compound	space group	theory	remark	E − E_hcp [meV atom⁻¹]
Cu	Fm-3m	PBEsol	doubtful: it includes the strain energy of another functional's geometry	-9.37